Simulation summary

TS for In-N bond rupture in InCl2(H2O)-NHIn(OH)2(H2O) (cluster model of InN) by aqueous OH⁻, 3 further explicit waters, etchant at 1 mol/L, hydrolysis; at this point: In-N breaks | B3LYP-D4/C-PCM | length of the In–N bond to the leaving group: 3.067 Å | imaginary frequency (absolute value): 147 cm-1